Q: What does r2SCAN+DMFT at 600 K with no U on the anions and a fixed double counting give for Mg₂MnPd₃Te₃ (Imm2, orthorhombic) (double counting: fixed, bands: r2scan, kelvin: 600) (remark: with mostly assumed scattering)?
A: The paramagnetic PF (DMFT, 600 K) is 4.5 μW/(cm K²) and the κe(600 K) from paramagnetic DMFT is 2.1 W/m-K.

Task: estimate the Boltzmann equation in r2SCAN result for RbWSbO₆ (P4₁22, tetragonal) (temperature: 300).
Answer: average lattice thermal conductivity at 300 K (r2SCAN) 1.78 W/m-K, minimum principal component of κph(300 K) from the BTE at the r²SCAN level 1.58 W/m-K, κph anisotropy ratio (max/min, 300 K, r2SCAN-BTE) 1.38, mode-averaged phonon linewidth normalized by frequency at 300 K with the r2SCAN meta-GGA 5.0 % and wave-like tunneling fraction of the lattice thermal conductivity at 300 K from the Boltzmann transport equation with r2SCAN 36.00 %

Q: What does HSE06 give for GaZr₂SbO₈ (Immm, orthorhombic)?
A: The computed electronic band gap is 3.62 eV.

Task: estimate the HSE06 result for KBiO₃ (Cmcm, orthorhombic) (temperature: 300).
Answer: phonon thermal conductivity in the direction of highest conductivity at 300 K from HSE06 Boltzmann transport calculations 20.22 W/m-K, direction-averaged LTC in the isotopically pure limit at 300 K (phonon BTE at the HSE06 level) 10.78 W/m-K, τ_4ph⁻¹/τ_tot⁻¹ for heat-carrying phonons at T = 300 K (HSE06, Boltzmann equation) 7.6 %, Λ at κ_cum/κL = 0.5 (HSE06 phonon BTE, 300 K) 36.4 nm, lattice thermal conductivity κa at 300 K (Boltzmann transport, HSE06 hybrid functional) 20.22 W/m-K and HSE06 phonon thermal conductivity in the b direction at 300 K from Boltzmann transport theory 2.22 W/m-K

Q: What does r²SCAN give for Li₂PdZn (Fm-3m, cubic)?
A: The net magnetic moment μ is 0.00 Bohr magnetons per atom.

Q: What does r²SCAN give for SrNi₂Sb₄ (I4/mmm, tetragonal)?
A: The net magnetic moment μ is 0.00 Bohr magnetons per atom.

Task: estimate the r²SCAN result for Rb₂Si₄O₉ (P-1, triclinic).
Answer: E_form -2.86 eV atom⁻¹
In the lab, Rb2Si4O9 (phase not stated) shows a formation enthalpy of -980.8 kcal/mol (single crystal, 298 K).

Q: What does r²SCAN give for TbPdAs₂ (P4/nmm, tetragonal)?
A: The E_form is -0.98 eV atom⁻¹.

Task: estimate the r²SCAN result for AlSiAsO₅ (P-1, triclinic).
Answer: computed electronic band gap 4.07 eV

Task: estimate the r²SCAN result for BiTa₇O₁₉ (P-6c2, hexagonal).
Answer: G 36 GPa and elastic modulus 101 GPa

Task: estimate the r²SCAN result for the (10-11) face of Zr₆RuSi₂ (P-62m, hexagonal).
Answer: surface energy 1.88 J m⁻²

Task: estimate the r²SCAN result for the (20-25) surface of Bi4Ru3IrO14 (R-3m).
Answer: surface energy 1.03 J m⁻²